Task: estimate the PW91 result for ordered K0.75Na0.25 (Fm-3m).
Answer: average DOS within approximately ±0.4 eV of the Fermi level 0.684 states/eV per atom

Task: estimate the r2SCAN result for the (11-20) surface of BaCaGa4P4 (P-3m1) (3.9 Å film).
Answer: E_vac − E_VBM 3.43 eV

Q: What does PBEsol give for SnCs2Cl2I4 (I4/mmm)?
A: The density is 4.468 g/cm³, the ⟨d_NN⟩ is 2.977 angstrom, the a-axis length is 8.039 angstrom, the unit-cell edge length c is 11.08 angstrom and the avg. NN distance (Cl) is 2.482 angstrom.

Q: What does PBEsol give for the (110) surface of Fe3Ni2 (I4/mmm) (7.1 Å film)?
A: The work function φ is 4.59 eV.